Relaxed structures from a DFT study of a neutral Sb atom on Ge's site in clean Ge(001)-2×1, strained by −3.0% in its plane

They can include metastable forms and reference structures, such as a clean host or a free molecule. Learned potentials proposed many of the starting structures, and made any amorphous part.

A slab (Ge111H16Sb, net moment 1 μB), relaxed in r2SCAN+rVV10 with the first 32 atoms held:
128
Lattice="10.975 0 0 0 10.975 0 0 0 32.5" pbc="T T F"
H 3.304 0.56 6
H 8.791 0.56 6
H 4.928 2.184 6
H 10.415 2.184 6
H 0.56 3.304 6
H 6.047 3.304 6
H 2.184 4.928 6
H 7.671 4.928 6
H 3.304 6.047 6
H 8.791 6.047 6
H 4.928 7.671 6
H 10.415 7.671 6
H 0.56 8.791 6
H 6.047 8.791 6
H 2.184 10.415 6
H 7.671 10.415 6
Ge 4.116 1.372 7.026
Ge 9.603 1.372 7.026
Ge 1.372 4.116 7.026
Ge 6.859 4.116 7.026
Ge 4.116 6.859 7.026
Ge 9.603 6.859 7.026
Ge 1.372 9.603 7.026
Ge 6.859 9.603 7.026
Ge 0 0 8.47
Ge 5.487 0 8.47
Ge 2.744 2.744 8.47
Ge 8.231 2.744 8.47
Ge 0 5.487 8.47
Ge 5.487 5.487 8.47
Ge 2.744 8.231 8.47
Ge 8.231 8.231 8.47
Ge 1.372 1.372 9.904
Ge 6.859 1.371 9.911
Ge 4.116 4.116 9.908
Ge 9.603 4.116 9.904
Ge 1.372 6.859 9.911
Ge 6.859 6.86 9.904
Ge 4.116 9.603 9.904
Ge 9.603 9.603 9.91
Ge 2.742 0 11.342
Ge 0 2.743 11.343
Ge 8.231 5.488 11.342
Ge 5.488 8.232 11.343
Ge 5.486 2.745 11.353
Ge 2.745 5.486 11.354
Ge -0.001 8.231 11.354
Ge 8.232 10.974 11.355
Ge 4.109 1.368 12.789
Ge 9.608 1.375 12.792
Ge 1.369 4.109 12.791
Ge 6.863 4.12 12.79
Ge 4.121 6.863 12.79
Ge 9.597 6.855 12.792
Ge 1.375 9.608 12.791
Ge 6.856 9.597 12.793
Ge 0.004 0.003 14.237
Ge 2.731 2.729 14.238
Ge 8.239 2.752 14.231
Ge 5.496 5.496 14.234
Ge 10.972 5.482 14.23
Ge 2.752 8.239 14.231
Ge 8.222 8.221 14.24
Ge 5.482 10.973 14.23
Ge 1.366 1.364 15.707
Ge 6.863 1.372 15.656
Ge 4.114 4.114 15.652
Ge 9.607 4.118 15.69
Ge 1.369 6.866 15.656
Ge 6.857 6.855 15.707
Ge 4.119 9.606 15.69
Ge 9.601 9.601 15.664
Ge 5.49 2.747 17.087
Ge 2.743 5.489 17.083
Ge -0.001 8.23 17.102
Ge 5.49 8.245 17.15
Ge 8.226 10.973 17.099
Ge 10.959 2.737 17.15
Ge 8.246 5.489 17.152
Ge 2.739 10.957 17.152
Ge 4.158 1.367 18.549
Ge 1.368 4.156 18.547
Ge 9.569 1.348 18.579
Ge 6.87 4.07 18.558
Ge 4.07 6.866 18.551
Ge 9.625 6.884 18.584
Ge 1.352 9.569 18.585
Ge 6.884 9.623 18.583
Ge 2.709 2.708 19.937
Ge 5.555 5.558 19.929
Ge 5.507 0.017 20.029
Ge 0.019 5.506 20.028
Ge 8.282 8.282 20.039
Ge 10.935 10.937 20.015
Ge 8.193 2.695 20.052
Ge 2.701 8.185 20.051
Ge 1.347 1.362 21.383
Ge 9.581 4.125 21.396
Ge 6.882 6.9 21.417
Ge 4.114 9.589 21.396
Ge 6.857 1.327 21.576
Sb 4.139 4.134 21.604
Ge 1.334 6.85 21.575
Ge 9.62 9.616 21.577
Ge 10.964 2.748 22.807
Ge 8.196 5.465 22.834
Ge 5.459 8.219 22.849
Ge 2.726 10.969 22.797
Ge 10.945 8.211 23.063
Ge 8.219 10.939 23.069
Ge 5.591 2.638 23.201
Ge 2.646 5.586 23.206
Ge 3.948 1.345 24.447
Ge 9.549 1.51 24.414
Ge 9.418 6.885 24.442
Ge 1.512 9.539 24.413
Ge 1.389 3.923 24.469
Ge 6.989 4.151 24.494
Ge 4.158 6.986 24.5
Ge 6.932 9.394 24.469
Ge 0.68 0.67 25.235
Ge 10.243 4.761 25.248
Ge 4.797 10.209 25.252
Ge 6.052 6.043 25.703
Ge 2.366 2.323 26.12
Ge 8.588 3.091 26.086
Ge 3.096 8.586 26.089
Ge 7.868 7.823 26.167

A slab (Ge111H16Sb, net moment 1 μB), relaxed in r2SCAN+rVV10 with the first 32 atoms held:
128
Lattice="10.975 0 0 0 10.975 0 0 0 32.5" pbc="T T F"
H 3.304 0.56 6
H 8.791 0.56 6
H 4.928 2.184 6
H 10.415 2.184 6
H 0.56 3.304 6
H 6.047 3.304 6
H 2.184 4.928 6
H 7.671 4.928 6
H 3.304 6.047 6
H 8.791 6.047 6
H 4.928 7.671 6
H 10.415 7.671 6
H 0.56 8.791 6
H 6.047 8.791 6
H 2.184 10.415 6
H 7.671 10.415 6
Ge 4.116 1.372 7.026
Ge 9.603 1.372 7.026
Ge 1.372 4.116 7.026
Ge 6.859 4.116 7.026
Ge 4.116 6.859 7.026
Ge 9.603 6.859 7.026
Ge 1.372 9.603 7.026
Ge 6.859 9.603 7.026
Ge 0 0 8.47
Ge 5.487 0 8.47
Ge 2.744 2.744 8.47
Ge 8.231 2.744 8.47
Ge 0 5.487 8.47
Ge 5.487 5.487 8.47
Ge 2.744 8.231 8.47
Ge 8.231 8.231 8.47
Ge 1.372 1.372 9.903
Ge 6.859 1.372 9.911
Ge 4.116 4.116 9.911
Ge 9.603 4.115 9.904
Ge 1.372 6.859 9.911
Ge 6.859 6.86 9.902
Ge 4.115 9.603 9.904
Ge 9.603 9.603 9.911
Ge 2.742 0.001 11.341
Ge 0.001 2.743 11.342
Ge 8.23 5.489 11.34
Ge 5.489 8.23 11.341
Ge 8.231 0 11.356
Ge 5.487 2.743 11.356
Ge 2.743 5.486 11.357
Ge 0 8.231 11.355
Ge 4.107 1.366 12.792
Ge 9.609 1.377 12.792
Ge 1.367 4.107 12.794
Ge 6.864 4.123 12.789
Ge 4.122 6.864 12.79
Ge 9.596 6.854 12.789
Ge 1.377 9.609 12.791
Ge 6.855 9.596 12.792
Ge 0.006 0.006 14.236
Ge 2.732 2.73 14.241
Ge 8.244 2.759 14.231
Ge 5.491 5.491 14.235
Ge 10.964 5.479 14.231
Ge 2.759 8.245 14.231
Ge 8.222 8.22 14.237
Ge 5.478 10.966 14.231
Ge 6.858 1.379 15.641
Ge 1.374 6.863 15.641
Ge 1.368 1.365 15.709
Ge 4.112 4.112 15.66
Ge 9.609 4.116 15.706
Ge 6.856 6.854 15.7
Ge 4.117 9.608 15.706
Ge 9.601 9.602 15.658
Ge 8.227 0.014 17.078
Ge 5.485 2.733 17.089
Ge 2.728 5.485 17.082
Ge 0.013 8.233 17.083
Ge 10.974 2.74 17.164
Ge 8.228 5.485 17.156
Ge 5.488 8.226 17.155
Ge 2.743 10.972 17.166
Ge 9.57 1.349 18.573
Ge 4.137 1.395 18.579
Ge 1.397 4.135 18.576
Ge 6.854 4.063 18.566
Ge 4.063 6.849 18.556
Ge 9.653 6.866 18.553
Ge 1.354 9.569 18.581
Ge 6.867 9.652 18.552
Ge 8.377 8.377 19.946
Ge 5.509 0.029 20.029
Ge 8.183 2.682 20.048
Ge 2.791 2.792 20.03
Ge 5.372 5.376 19.951
Ge 0.033 5.508 20.026
Ge 2.691 8.173 20.048
Ge 10.952 10.955 20.007
Ge 1.367 1.391 21.353
Ge 9.603 4.099 21.375
Sb 6.862 6.897 21.417
Ge 4.081 9.615 21.377
Ge 6.835 1.347 21.587
Ge 4.114 4.108 21.607
Ge 1.356 6.825 21.587
Ge 9.65 9.643 21.595
Ge 2.7 0.011 22.785
Ge 10.973 2.73 22.8
Ge 8.288 5.362 22.943
Ge 5.341 8.323 22.975
Ge 5.492 2.73 23.08
Ge 2.739 5.482 23.087
Ge 10.962 8.197 23.061
Ge 8.207 10.952 23.067
Ge 3.958 1.366 24.396
Ge 9.555 1.507 24.41
Ge 1.425 3.921 24.427
Ge 1.511 9.546 24.405
Ge 6.934 4.09 24.502
Ge 4.096 6.926 24.514
Ge 9.466 6.889 24.491
Ge 6.957 9.431 24.533
Ge 0.687 0.676 25.234
Ge 4.808 10.248 25.25
Ge 10.29 4.75 25.251
Ge 6.045 6.033 25.661
Ge 2.385 2.323 26.091
Ge 8.6 3.091 26.075
Ge 3.101 8.605 26.075
Ge 7.858 7.792 26.174

A slab (Ge111H16Sb, net moment 1 μB), relaxed in r2SCAN+rVV10 with the first 32 atoms held:
128
Lattice="10.975 0 0 0 10.975 0 0 0 32.5" pbc="T T F"
H 3.304 0.56 6
H 8.791 0.56 6
H 4.928 2.184 6
H 10.415 2.184 6
H 0.56 3.304 6
H 6.047 3.304 6
H 2.184 4.928 6
H 7.671 4.928 6
H 3.304 6.047 6
H 8.791 6.047 6
H 4.928 7.671 6
H 10.415 7.671 6
H 0.56 8.791 6
H 6.047 8.791 6
H 2.184 10.415 6
H 7.671 10.415 6
Ge 4.116 1.372 7.026
Ge 9.603 1.372 7.026
Ge 1.372 4.116 7.026
Ge 6.859 4.116 7.026
Ge 4.116 6.859 7.026
Ge 9.603 6.859 7.026
Ge 1.372 9.603 7.026
Ge 6.859 9.603 7.026
Ge 0 0 8.47
Ge 5.487 0 8.47
Ge 2.744 2.744 8.47
Ge 8.231 2.744 8.47
Ge 0 5.487 8.47
Ge 5.487 5.487 8.47
Ge 2.744 8.231 8.47
Ge 8.231 8.231 8.47
Ge 1.372 1.371 9.904
Ge 6.859 1.373 9.91
Ge 4.117 4.115 9.91
Ge 9.602 4.116 9.903
Ge 1.372 6.86 9.911
Ge 6.859 6.859 9.903
Ge 4.115 9.604 9.904
Ge 9.604 9.603 9.911
Ge 10.972 2.743 11.34
Ge 8.233 5.489 11.342
Ge 5.486 8.229 11.34
Ge 2.742 10.974 11.345
Ge 8.232 0.003 11.353
Ge 5.485 2.741 11.356
Ge 2.747 5.488 11.353
Ge 0.001 8.232 11.358
Ge 4.108 1.365 12.795
Ge 9.611 1.375 12.794
Ge 1.367 4.109 12.783
Ge 6.865 4.12 12.788
Ge 4.117 6.869 12.795
Ge 9.599 6.854 12.795
Ge 1.377 9.608 12.798
Ge 6.855 9.598 12.782
Ge 0.006 0.005 14.243
Ge 2.719 2.727 14.233
Ge 8.241 2.756 14.233
Ge 0.008 5.485 14.23
Ge 5.496 5.493 14.23
Ge 2.753 8.243 14.246
Ge 8.226 8.234 14.231
Ge 5.476 10.954 14.231
Ge 6.876 1.348 15.641
Ge 4.086 4.133 15.639
Ge 1.367 1.362 15.717
Ge 9.636 4.099 15.689
Ge 1.372 6.866 15.67
Ge 6.839 6.885 15.688
Ge 4.117 9.604 15.718
Ge 9.602 9.603 15.67
Ge 5.393 2.654 17.02
Ge 2.733 5.486 17.11
Ge 8.325 5.58 17.083
Ge 0.008 8.243 17.112
Ge 8.223 10.964 17.111
Ge 0.006 2.739 17.18
Ge 5.485 8.235 17.18
Ge 2.734 10.962 17.178
Ge 9.595 1.32 18.58
Ge 4.112 1.374 18.613
Ge 1.398 4.134 18.593
Sb 6.84 4.091 18.619
Ge 4.063 6.856 18.583
Ge 9.65 6.909 18.616
Ge 1.355 9.571 18.607
Ge 6.881 9.622 18.598
Ge 5.508 0.015 20.043
Ge 0.035 5.503 20.039
Ge 10.951 10.937 20.045
Ge 2.787 2.798 20.056
Ge 2.692 8.182 20.071
Ge 8.271 8.284 20.058
Ge 8.289 2.587 20.175
Ge 5.36 5.572 20.166
Ge 1.361 1.394 21.387
Ge 9.604 4.149 21.442
Ge 4.106 9.593 21.412
Ge 6.869 6.923 21.457
Ge 6.815 1.309 21.64
Ge 4.102 4.108 21.646
Ge 1.357 6.822 21.604
Ge 9.622 9.611 21.6
Ge 0.003 2.752 22.847
Ge 2.707 10.973 22.802
Ge 8.17 5.465 22.854
Ge 5.452 8.246 22.896
Ge 5.492 2.735 23.112
Ge 2.735 5.487 23.127
Ge 10.952 8.19 23.073
Ge 8.215 10.925 23.105
Ge 3.973 1.338 24.414
Ge 9.55 1.506 24.431
Ge 9.434 6.851 24.445
Ge 1.507 9.533 24.415
Ge 1.441 3.926 24.492
Ge 6.951 4.125 24.478
Ge 4.132 6.958 24.482
Ge 6.96 9.38 24.531
Ge 0.686 0.667 25.244
Ge 10.27 4.728 25.244
Ge 4.812 10.203 25.247
Ge 6.041 6.034 25.678
Ge 2.399 2.289 26.118
Ge 8.569 3.094 26.078
Ge 3.099 8.576 26.079
Ge 7.883 7.767 26.185

A slab (Ge111H16Sb, net moment 1 μB), relaxed in r2SCAN+rVV10 with the first 32 atoms held:
128
Lattice="10.975 0 0 0 10.975 0 0 0 32.5" pbc="T T F"
H 3.304 0.56 6
H 8.791 0.56 6
H 4.928 2.184 6
H 10.415 2.184 6
H 0.56 3.304 6
H 6.047 3.304 6
H 2.184 4.928 6
H 7.671 4.928 6
H 3.304 6.047 6
H 8.791 6.047 6
H 4.928 7.671 6
H 10.415 7.671 6
H 0.56 8.791 6
H 6.047 8.791 6
H 2.184 10.415 6
H 7.671 10.415 6
Ge 4.116 1.372 7.026
Ge 9.603 1.372 7.026
Ge 1.372 4.116 7.026
Ge 6.859 4.116 7.026
Ge 4.116 6.859 7.026
Ge 9.603 6.859 7.026
Ge 1.372 9.603 7.026
Ge 6.859 9.603 7.026
Ge 0 0 8.47
Ge 5.487 0 8.47
Ge 2.744 2.744 8.47
Ge 8.231 2.744 8.47
Ge 0 5.487 8.47
Ge 5.487 5.487 8.47
Ge 2.744 8.231 8.47
Ge 8.231 8.231 8.47
Ge 1.372 1.372 9.909
Ge 6.866 1.36 9.909
Ge 4.117 4.117 9.91
Ge 9.615 4.109 9.902
Ge 1.36 6.866 9.909
Ge 6.858 6.859 9.903
Ge 4.109 9.615 9.902
Ge 9.603 9.603 9.916
Ge 5.469 2.714 11.343
Ge 2.714 5.469 11.344
Ge 8.26 5.505 11.33
Ge 5.505 8.261 11.331
Ge 2.739 0.001 11.356
Ge 0.002 2.739 11.357
Ge 10.973 8.235 11.369
Ge 8.235 10.972 11.37
Ge 6.96 4.024 12.719
Ge 4.024 6.96 12.72
Ge 4.109 1.357 12.817
Ge 9.618 1.366 12.812
Ge 1.358 4.108 12.818
Ge 9.606 6.854 12.817
Ge 1.366 9.618 12.811
Ge 6.854 9.606 12.819
Ge 0.005 0.005 14.269
Ge 2.706 2.705 14.256
Ge 8.268 2.728 14.284
Sb 5.494 5.494 14.273
Ge 10.968 5.48 14.267
Ge 8.246 8.245 14.256
Ge 2.727 8.269 14.284
Ge 5.48 10.969 14.268
Ge 6.858 1.367 15.695
Ge 9.615 4.118 15.745
Ge 1.363 6.862 15.694
Ge 4.119 9.614 15.745
Ge 9.61 9.61 15.703
Ge 1.358 1.356 15.751
Ge 4.014 4.014 15.803
Ge 6.958 6.955 15.853
Ge 8.227 -0.001 17.139
Ge 0 8.232 17.144
Ge 5.508 2.715 17.175
Ge 10.973 2.739 17.208
Ge 2.71 5.507 17.169
Ge 8.263 5.465 17.243
Ge 5.466 8.261 17.241
Ge 2.741 10.972 17.211
Ge 9.57 1.349 18.62
Ge 4.133 1.382 18.641
Ge 1.382 4.132 18.638
Ge 6.837 4.09 18.648
Ge 4.09 6.832 18.639
Ge 9.642 6.887 18.644
Ge 1.354 9.57 18.628
Ge 6.887 9.641 18.642
Ge 5.507 0.024 20.088
Ge 8.189 2.689 20.091
Ge 2.796 2.797 20.081
Ge 0.026 5.505 20.087
Ge 5.463 5.467 20.087
Ge 2.697 8.179 20.091
Ge 8.275 8.276 20.083
Ge 10.944 10.946 20.057
Ge 1.368 1.387 21.4
Ge 9.575 4.121 21.437
Ge 6.861 6.883 21.437
Ge 4.111 9.584 21.437
Ge 6.836 1.354 21.63
Ge 4.135 4.13 21.633
Ge 1.362 6.828 21.63
Ge 9.622 9.618 21.614
Ge 10.966 2.74 22.839
Ge 2.717 10.973 22.823
Ge 8.187 5.472 22.863
Ge 5.464 8.213 22.883
Ge 5.494 2.745 23.118
Ge 2.755 5.488 23.124
Ge 10.955 8.203 23.091
Ge 8.212 10.948 23.098
Ge 3.969 1.368 24.435
Ge 9.548 1.509 24.443
Ge 1.509 9.544 24.436
Ge 1.422 3.938 24.464
Ge 6.959 4.134 24.483
Ge 9.425 6.88 24.463
Ge 4.136 6.961 24.491
Ge 6.937 9.396 24.496
Ge 10.265 4.755 25.245
Ge 4.8 10.225 25.247
Ge 0.685 0.679 25.259
Ge 6.06 6.055 25.674
Ge 2.38 2.326 26.115
Ge 8.579 3.108 26.084
Ge 3.108 8.583 26.086
Ge 7.874 7.817 26.186
